## gas-phase reaction ZrF4(thf) → ZrF4 + THF, thf: tetrahydrofuran
ωB97M(2)//PBE0-D3(BJ) results
remark: not checked against measurements
BDE_298: 94.9 kJ/mol

## the gas-phase reaction P(NEt2)3 → P(NEt2)2 + NEt2
r2SCAN-D4//PBE0-D3(BJ) results
remark: not checked against measurements
BDE_298: 242.1 kJ/mol

## the gas-phase dissociation Ta(iPr)Cl4⁺ → Ta(iPr)Cl3 + Cl⁺
ωB97M-V//ωB97X-D3(BJ) results
remark: not checked against measurements
reaction energy for dissociation at 0 K: 8.31 eV

## amorphous-phase Na₂Si₂O₅, reaction Si-O + H2O → Si-OH + H-O of one molecule with one Si-O bond, attack on Si with 4 O ligands, at one bond of length 1.57 Å selected for a low TS, leaving O attached to 1 Si and 3 Na at 92°, 100° and 147° relative to the bond
PBE0-D3(BJ) on r2SCAN+rVV10 geometries results
remark: barely checked against measurements; a learned potential made the glass; other bonds change too; probably about 0.2 eV too low, to judge by coupled cluster on molecules; the search is unsure in glasses with a metal; the attacked bond doesn't fully break
transition-state energy relative to the gas-phase molecule and pristine glass: 0.08 eV